Task: estimate the r2SCAN result for a Ga atom (bonded to 4 O at 1.80 to 1.89 Å) (the higher in coupling of 2 such) in amorphous InGaZnO4 of low density (5.24 g/cm³) (defect-free, quenched sample 2) (remark: such values missed their lab check; a learned potential made the glass).
Answer: nuclear quadrupole coupling constant C_Q of ⁷¹Ga 28.2 MHz and EFG tensor asymmetry 0.67